DFT results

According to DFT (r2SCAN), Bi2S3 in Pnma has an ε_elec from r2SCAN of 12.80. In experiments on it, the electronic permittivity is 10.9 (orthorhombic).

According to DFT (r2SCAN), the (101) tetragonal Ta4NiAl surface in #124 (no spin) has an E_surf of 2.8 J/m².

At the r2SCAN with independent particles and HSE06's gap, at long wavelengths level, Cu2BeGeSe4 in I-4 shows an independent-particle birefringence Δn in the long-wavelength limit of 0.002 and a long-wavelength refractive index (IPA) of 2.91.

At the hybrid DFT (HSE06) level, tetragonal Cs2MgSnTe4 in #121 shows a theoretical band gap of 1.8 eV.

At the DFT (r2SCAN) level, Rb2HfTe3O12 in R-3m shows a shear modulus G of 85 GPa and a Young's modulus of elasticity of 207 GPa.

According to DFT (r2SCAN), the (31-42) surface of skutterudite Sn3Ir2Se3 in R-3 has an E_surf of 1.1 J/m².

At the DFT (r2SCAN) level, β-TiCu3 shows a spin polarization of the current (negative for minority spin) of 0.00 %, a minimum directional plasma frequency of 3.13 eV, a highest Drude plasma frequency along any direction of 4.29 eV, a ρ_0λ of 12.6 10⁻¹⁶ Ω m², a best-axis resistivity scaling figure of merit ρ_0 × λ of 8.7 10⁻¹⁶ Ω m² and a ρλ along the worst axis of 17.2 10⁻¹⁶ Ω m².

At the DFT (r2SCAN) level, the (101) monoclinic RbNbS5 surface in #14 shows an E_surf of 0.2 J/m².

At the DFT (r2SCAN) level, rhombohedral HgGa4As4Se in #160 shows a magnetic moment per atom of 0.0 μB per atom.

At the r2SCAN+U level, FeTiO3 in Cc shows a shear modulus G of 73 GPa and a Young's modulus of elasticity of 192 GPa.

According to Eliashberg theory (on r2SCAN's linear response, with PBEsol's spin-orbit correction), Y3PtAl3Ge2 in P-62m has an electronic heat capacity coefficient calculated with r2SCAN, after any correction for spin-orbit interaction of 15.45 mJ/(mol K²), an anisotropic Eliashberg Tc with the r2SCAN functional (incl. SOC correction, if any) of 5.3 K, a λ of 0.69, an isotropic Migdal–Eliashberg critical temperature of 4.2 K, a relative width of the superconducting gap distribution on the Fermi surface in r2SCAN, with any spin-orbit coupling correction of 81 % and a defect-free London length λ_L calculated with r2SCAN, including the spin-orbit correction if any of 82 nm.

At the AMSET without the carriers' screening of phonons (r2SCAN's bands fitted to HSE06's, with spin-orbit coupling) level, BeSnSb2 in I-42d shows an AMSET-predicted Seebeck coefficient α at n_h = 10¹⁹ cm⁻³ and T = 900 K of 222 μV/K, a polar optical phonon scattering rate of holes in the pure crystal at 900 K of 17.3 per ps, a Fröhlich scattering fraction for holes in the impurity-free crystal at 900 K of 76 % and an AMSET-predicted p-type electrical conductivity at a carrier density of 10¹⁹ cm⁻³ and T = 900 K of 424 S/cm.